Computed values

α-Al₂O₃ (0001) (hydroxylated, bridging OH: 15.3 nm⁻²), Al atom (bonded to 3 Cl, and to O of the surface) of intact adsorbed AlCl3, coverage 0.73 per nm²; r²SCAN ΔSCF on r²SCAN+rVV10 geometries (remark: its lab check passed, but had no case like this; its calibration, in a metal, may not carry over); core-level Al 2p3/2 binding energy (from the vacuum level of the adsorbate-free surface, calibrated to one measured line) 79.63 eV
clean NiAl(110) slab, surface Al atom (bonded to 6 Ni and 2 Al, and to O of the adsorbate; 0.2 Å above the adsorbate-free surface's top heavy atom) beside intact adsorbed EtOH, coverage 1.08 per nm²; r²SCAN ΔSCF on r²SCAN+rVV10 geometries (remark: its lab check passed, but had no case like this; its calibration, in a metal, may not carry over); core-level Al 2p3/2 binding energy (from the Fermi level, calibrated to one measured line) 72.86 eV